DFT results

[DFT-PBE] GeSi2N4 (Pm, No. 6), +2% biaxial strain in (001), no Poisson relaxation: hole effective mass (harmonic mean over directions) = 1.178 m_0, half-trace of the in-plane stress tensor (compression negative) = 9.365 GPa
[DFT-PBEsol] Mg3Zn4S3Se4 (Imm2), -1.5% biaxial strain in the (001) plane: hole effective mass (harmonic mean over directions) = 0.442 m_0, E_strained − E_unstrained = 2.284 meV per atom, half-trace of the in-plane stress tensor (compression negative) = -1.054 GPa
[DFT-r2SCAN] cesium tetrabromozincate (Pnma, No. 62): hole effective mass (harmonic mean over directions) = 1.102 m_0
[DFT-r2SCAN] WMoSe3Te, sheet: hole effective mass (harmonic mean over directions) = 0.558 m_0
[revPBE] GaInO3 (Cm, No. 8), +2% [010] uniaxial strain: hole effective mass (harmonic mean over directions) = 1.971 m_0
[TASK] ordered Ba0.5Sr0.5Zr0.5Ti0.5O3 (Pmm2, No. 25) (remark: doubtful): hole effective mass (harmonic mean over directions) = 1.389 m_0
[DFT (LDA)] ordered W0.75Mo0.25SeTe (Pm, No. 6), +2.4% [100] uniaxial strain: hole effective mass (harmonic mean over directions) = 1.124 m_0
[DFT (LDA)] ordered Al0.6Ga0.4P0.8As0.2 (R3m, No. 160): hole effective mass (harmonic mean over directions) = 0.229 m_0
[GLLB-SC] CdCl2 (P42/mnm): hole effective mass (harmonic mean over directions) = 1.008 m_0
[PBE+D3(BJ)] ordered SnS0.75Se1.25 (Cm, No. 8) (remark: doubtful): hole effective mass (harmonic mean over directions) = 0.879 m_0
[DFT-PBE] ordered AlP0.5As0.5 (R3m, No. 160), -1.5% [0001] uniaxial strain: hole effective mass (harmonic mean over directions) = 0.284 m_0, E_strained − E_unstrained = 2.270 meV per atom, uniaxial stress (tension positive) = -2.092 GPa
[PBE+U] VCdAgO4 (Pnma, No. 62), -1.2% [001] uniaxial strain: hole effective mass (harmonic mean over directions) = 2.315 m_0